Simulation summary

Within RPBE//r2SCAN+rVV10, the removal of one surface atom as SiF4(g) on initially bare α-quartz SiO2(0001), closed by siloxane bridges, after replacing 2.8 O per nm² by 2 F each (1.44 nm² cell) (remark: not checked against measurements; an upper bound) is found to have a lowest removal energy found among the sites, with any ligands supplied by the surface of 5.11 eV.

aqueous Si-N acid hydrolysis of SiF3-NHSiF3 (SiN cluster model) with H3O⁺ (3 additional explicit water molecules, 1 M etchant, associative mechanism) was studied in ωB97M-V/C-PCM//B3LYP-D4 (remark: this method missed its lab check; probably too high, as the hydronium must stay beside the bond), where its free energy of the Si–N bond-breaking transition state TS4 relative to the isolated reactants at 25 °C equals 38.7 kJ mol⁻¹ and its free energy of the product complex with respect to the isolated reactants at 25 °C equals 22.0 kJ mol⁻¹.

wurtzite GaN with Cr on 4.17% of the cation sites (stress-free, one quasi-random Ga46Cr2N48 cell, single domain) was studied in r2SCAN+rVV10 (remark: this method missed its lab check; the gap is narrow, which makes responses unsure), where its film piezoelectric modulus d33,f under substrate clamping, along c equals 2.25 pm/V.

diffusion of the pair of substitutional S and a vacancy on Ni sites along the coincidence interface of NiAl(110) with two sheets of graphene (matched at 9:20 surface cells, rotated by 30°, graphene strained by 0.8% and -1.2%) was studied in r2SCAN+rVV10 (remark: the same calculation in r2SCAN missed its lab check; an idealized interface), where its migration energy barrier in the [001] direction equals 2.02 eV.

A F_O center in sinoite (Si2N2O) (overall spin moment 1 μB when the defect charge is 0, 0 μB when it is -1, metastable arrangement when it is 0) was studied in HSE06 (remark: one charge is never the lowest (negative U); it has rearranged away from the named sites; such energies were too low in their lab check), where its vertical emission energy for radiative electron capture at charge state 0 equals 0.39 eV, its vertical photoionization energy for electron emission from charge state -1 equals 5.66 eV, its vertical transition energy for radiative hole capture, initial charge state -1 equals 0.93 eV and its vertical absorption energy for exciting a valence band electron to the defect at charge 0 equals 6.20 eV.

The reaction Zr* + 4 F* + NH3(g) → Zr vacancy + ZrF3(NH2)(g) + HF(g) at a top Zr atom (originally bonded to 6 F; already out on the surface, 6.4 Å from its lattice site) on fluorinated monoclinic ZrO2(-111), with 18.0 F per nm² (in a rebuilt form of the surface, 1.33 nm² cell) was studied in ωB97M-V//r2SCAN+rVV10 (remark: r2SCAN+rVV10 missed its lab check on which materials etch; the surface has many rebuilt forms, and lower ones may exist; the surface is metastable, as it has a lower form), where its overall reaction energy per atom removed equals 3.75 eV.

Within r²SCAN, the (F_C–F_i) defect complex in 4H-SiC (C_k site, net magnetic moment 1 μB when the charge is +1 and 0 μB when it is 0) (remark: such values missed their lab check) is found to have a relaxation energy in charge state +1, from the equilibrium geometry of charge state 0 of 0.14 eV, a dimensionless Huang–Rhys coupling constant S for the defect relaxing in charge state +1 from its charge 0 geometry of 1.7, an effective harmonic phonon energy of the q = +1 potential energy curve in the +1/0 configuration coordinate diagram of 52 meV, a relaxation energy in charge state 0, from the equilibrium geometry of charge state +1 of 0.14 eV, a dimensionless Huang–Rhys coupling constant S for the defect relaxing in charge state 0 from its charge +1 geometry of 1.7 and an effective harmonic phonon energy of the q = 0 potential energy curve in the +1/0 configuration coordinate diagram of 50 meV.

a-Sc2Al (rapidly cooled from the liquid state) was studied in GGA-PBEsol (remark: a learned potential made the glass), where its shortest Al–Al distance equals 2.50 Å, its minimum Al–Sc interatomic distance equals 2.66 Å and its shortest Sc–Sc distance equals 2.70 Å.

Within r2SCAN + harmonic transition-state theory, the •Si≡Si3 defect near the HfO2/Si(001) interface (0.7 Å into the Si from interface 2, the lower (001) face of Si against HfO2, total charge -1, reaction: Si-H + H in a bond of the channel → bare Si + H2) (remark: one path at one site in one model; only one step of a longer route, starting from an intermediate; only H's modes are counted; no tunnelling; the same calculation in HSE06 missed its lab check) is found to have a deuterium kinetic isotope effect (kH/kD) on the forward rate constant at 125 °C of 1.9 and a deuterium kinetic isotope effect (kH/kD) on the forward rate constant at 400 °C of 1.6.

a freestanding (100)-oriented monoclinic HfO2 (P21/c) thin film with a thickness of 6 cation layers (2 N substituted for 3 O, 1× per 27 Å² surface cell on each side) was studied in r2SCAN+rVV10 (remark: not checked against measurements), where its percentage change from bulk in the separation of cation layers 1 and 2 (labelled from the surface inwards, mean of upper and lower faces) equals -8.5 %, its percentage change from bulk in the separation of cation layers 2 and 3 (labelled from the surface inwards, mean of upper and lower faces) equals 0.3 % and its percentage change from bulk in the separation of cation layers 3 and 4 (labelled from the surface inwards, mean of upper and lower faces) equals -0.2 %.

The (Ti_Zr–V_O) defect complex in monoclinic ZrO2 (charge +1, spin 1/2, on the O site with 3 Zr at a mean 2.09 Å, about C1 symmetry, nucleus: Ti with 6 O at 1.95 to 2.33 Å, part of the defect and with the most spin) was studied in HSE06 (remark: transition-metal guests' couplings missed their lab check; much of the isotropic part may be the PAW potential's error; the orbital term is left out, and may be large), where its ⁴⁷Ti principal hyperfine coupling constant (smallest in magnitude) equals 9.08 MHz, its intermediate-magnitude principal value of the ⁴⁷Ti hyperfine tensor equals 12.4 MHz, its principal titanium-47 hyperfine parameter of greatest magnitude equals 59.8 MHz and its a_iso^core(⁴⁷Ti) equals 55.6 MHz.

Within HSE06, interstitial O near the interface of amorphous Al2O3 on amorphous InGaZn4O7 (4.3 Å into the amorphous InGaZn4O7 from interface 1, bonded to 1 Ga + 1 In + 2 Zn at charge 0, bonded to 2 Al + 1 In + 1 Zn at charge -2) (remark: one site in one model; includes a wider rearrangement of the stack; the defect moves or rebonds away from this site; not converged with the cell's size; its depth differs with its charge; this method missed its lab check) is found to have a U_eff = E(q+1) + E(q−1) − 2E(q) at q = -1 of -1.60 eV.

the protonolysis reaction IrCl(CO)3 + (CH3)2NNH2 → Ir(CH3N(CH3)NH)(CO)3 + HCl in the gas phase was studied in ωB97M-V//ωB97X-D3(BJ) (remark: this method missed its lab check on transition metals' reaction enthalpies), where its H(products) − H(reactants) at 298 K equals 77.1 kJ mol⁻¹, its reaction free energy ΔG at 100 °C and 1 bar equals 88.8 kJ mol⁻¹, its reaction free energy ΔG at 200 °C and 1 bar equals 92.5 kJ mol⁻¹, its reaction free energy ΔG at 300 °C and 1 bar equals 96.0 kJ mol⁻¹ and its reaction free energy ΔG at 400 °C and 1 bar equals 99.5 kJ mol⁻¹.

palladium at the Σ13 (431)[-111] symmetric tilt boundary of body-centered cubic Mo (1.01 nm² per solute atom) was studied in r²SCAN (remark: only its sign was checked against measurements), where its change in Griffith work of interfacial separation per solute atom (Rice-Wang, negative if embrittling), solute kept at the site where cleavage finds it equals -0.82 eV and its segregation-induced change in ideal work of fracture per unit area, solute staying at its as-cleaved site equals -0.13 J/m².

Within LC-ωPBE-D3(BJ)/SMD//B3LYP-D4, the aqueous oxidation of the Si-Sb bond of SiH2(OH)-SbH2 (a cluster model of antimony-doped silicon) by H2O2 with NH3 (3 further explicit waters, etchant at 1 mol/L, its parts already together, an alternative to the lowest path found, multistep oxidation) (remark: this method missed its lab check) is found to have an activation free energy at 25 °C (largest rise from the reactants or any earlier minimum) of 76.1 kJ mol⁻¹.

Within harmonic transition-state theory on rev-vdW-DF2, Ru(acac)2(CO)2* → Ru(acac)(CO)2* + acac* on Ru(0001) with 7.5 O nm⁻² preadsorbed (1.59 nm² cell, acac: acetylacetonate) (remark: this method missed its lab check on clean surfaces' barriers; any barrier to entering the layer is left out; only an estimate, as no saddle converged; may be too fast, as any rise to the separated fragments isn't counted) is found to have a log10 of the unblocked reaction probability per gas-surface encounter at 300 °C (no blocking by the layer) of 0.0.